Computed values

Au5Sn4 (I4/m, no. 87), (110) slab, d_slab = 14.4 Å | WC | work function: 4.38 eV
BaInGa2Ge (C2, no. 5) | PBEsol | volume: 23.9 Å³ per atom
CoNiCu2 (R-3m, no. 166), (11-20) slab, d_slab = 7.4 Å | HISS | computed band gap: 0.00 eV
Hf2MoPd (P4/mmm, no. 123), (110) slab, d_slab = 4.7 Å | r²SCAN | surface energy: 2.10 J/m²
Mo3VS5Se3 (Pm, no. 6), neutral antisite vanadium on the Se sublattice (site 2 of 3), 24-atom cell, chemical potentials of the pure elements | MACE-MPA-0 (machine-learned potential) (remark: doubtful: it includes the strain energy of another functional's geometry) | defect formation energy: 2.82 eV
CaMgCu (P4/nmm, no. 129), (100) slab, d_slab = 16.9 Å | r2SCAN+D3(BJ) | surface energy: 1.00 J/m²
L12 Ni3Sn (Pm-3m) | HSE03 | density of states within about 0.4 eV of the Fermi level: 0.552 states/eV per atom
Sr2In3 (Fdd2) | SOGGA | density of states within about 0.2 eV of the Fermi level: 0.554 states/eV per atom
Fr3K2AgSbP (R3m) | PET-MAD-S 1.6 (machine-learned potential) | highest zone-centre vibration of the computed cell: 290.2 cm⁻¹ | energy of mixing from Fr3K2AgSb2 and Fr3K2AgP2 in the R-3m structure: -0.107 meV/atom
Nb5V (C2/m), Ta substituting for Nb (site 3 of 3), 1 in 20 | MS-PBEl | density of states within about 0.4 eV of the Fermi level: 1.413 states/eV per atom
K2TiFeO6 (P4mm, no. 99), neutral O vacancy (VO) (next to 1 Fe), 40-atom host supercell | PBEsol+DMFT | largest lasting moment of a d shell in the paramagnet: 3.908 μB | largest instantaneous moment of a d shell: 4.033 μB
4H-silicon carbide, Cd substituting for Si (CdSi) (site 2 of 2), 1-in-16 replacement | LAK (remark: doubtful: the moment doesn't fit the electron count, so bands are partly filled on this k-mesh) | net spin moment of the cell: 0.625 μB | largest spin moment on one atom: 0.093 μB
V5Sb4 (I4/m, no. 87), (110) slab, d_slab = 6.9 Å | PBEsol+DMFT | largest lasting moment of a d shell in the paramagnet: 0.397 μB | largest instantaneous moment of a d shell: 2.006 μB | mass enhancement of the quasiparticles: 1.413
Y3Cu2Zn4, thin (001)-oriented layer, thickness ≈ 8 Å, indices referred to the ordered cell, La substituted for the outermost Y | r²SCAN | density of states within about 0.2 eV of the Fermi level: 0.996 states/eV per atom
Si3C2Ge (Cm), (010) surface, 6.2 Å film | r²SCAN | surface energy: 1.48 J/m²
Sr2ZnAsBi (Cmc21, no. 36) | PET-OMat-S+D3(BJ) (machine-learned potential) | energy of formation: -0.81 eV per atom
Ga2TaSbO8 (Cmmm), neutral Ga vacancy, 24-atom cell | r²SCAN | net spin moment of the cell: 3 μB | largest spin moment on one atom: 0.801 μB
Zr4SO3H4Br4 (R3m, no. 160) | r2SCAN+D3(BJ) | mean electron mass: 1.74 electron masses
Ra2TeF2 (I4/mmm, no. 139), (101) slab, d_slab = 8.5 Å | r²SCAN | electron affinity: 0.62 eV
HfNb3In2 (P1) | PBEsol (remark: doubtful: it relaxed to a cell whose proportions differ from the given one's by over 8%) | density of states within about 0.4 eV of the Fermi level: 0.772 states/eV per atom | shear modulus (Hill average): 45.86 GPa | Young's modulus (Hill average): 124.2 GPa | highest zone-centre vibration of the computed cell: 223.5 cm⁻¹ | energy of mixing from Nb2In and Hf2In in the Cmcm structure: 20.41 meV/atom | Poisson's ratio (Hill average): 0.354
Mo3S3SeTe2 (Cm, no. 8) | HSE06+D3 | mean electron mass: 0.69 electron masses
Ba2InSe4 (P21/m, no. 11) | r²SCAN | density: 5.245 g/cm³ | mean distance to the nearest neighbour: 2.784 Å | lattice constant a: 7.819 Å | lattice constant b: 6.329 Å | lattice constant c: 9.481 Å | β of the conventional cell: 107.9 °
ReO2F3 (P21/c), Cl substituting for O (site 2 of 2), 1 in 16 | mBEEF | net spin moment of the cell: 1.007 μB | largest spin moment on one atom: 0.782 μB
La2Pd3AgGe4 (C222, no. 21) | HSE06 | density of states within about 0.4 eV of the Fermi level: 0.385 states/eV per atom
WMo3ReS10 (Cm, no. 8), isolated sheet, 2-layer | r2SCAN+D3(BJ)-ATM | computed band gap: 0.00 eV
BaMo6Te6 (P-6, no. 174), neutral Te vacancy (VTe) (site 1 of 2), 26-atom cell, chemical potentials of the pure elements | LDA (remark: doubtful: it includes the strain energy of another functional's geometry) | defect formation energy: 2.67 eV
Ta2MoMn (P4/mmm, no. 123) | rev-vdW-DF2 (remark: doubtful: it includes the strain energy of another functional's geometry) | energy of formation: -0.19 eV per atom
Mg2Ir5GaB2 (P4/mbm, no. 127), Zn substituting for Ga (ZnGa), 1-in-4 replacement | r²SCAN | lattice constant a: 9.406 Å | lattice constant c: 2.919 Å | mean distance from the doped site to its 8 nearest neighbours: 2.584 Å | change in volume per atom: -0.100 %
TiRu3P2 (Pmc21, no. 26), neutral antisite Ru on the P sublattice (RuP) (next to 8 Ru and 1 Ti), 24-atom host supercell | LDA | density of states within about 0.4 eV of the Fermi level: 0.567 states/eV per atom
TiSi2-type titanium digermanide, (010) slab, d_slab = 6.4 Å | r²SCAN | work function: 4.66 eV
YGaSe2 (R3m, no. 160) | PBEsol | volume: 24.8 Å³ per atom
CsRb3Sc4S8 (R3m) | PBEsol | shear modulus (Hill average): 29.44 GPa | Young's modulus (Hill average): 74.01 GPa | elastic constant C11: 89.75 GPa | elastic constant C12: 31.65 GPa | elastic constant C13: 26.23 GPa | elastic constant C33: 109.4 GPa